Computed values

r²SCAN run on amorphous InGaZnO4, Ga atom (bonded to 4 O; 3.65 Å from the defect) at an O vacancy (charge 0; the missing O was bonded to 2 In and 1 Zn; nearest metals In at 1.7 Å, In at 2.0 Å, Zn at 2.6 Å, Ga at 3.4 Å and Ga at 3.7 Å) (remark: such values missed their lab check; a learned potential made the glass) finished: ⁷¹Ga quadrupolar coupling constant C_Q = 20.7 MHz, electric-field-gradient (EFG) asymmetry η = 0.79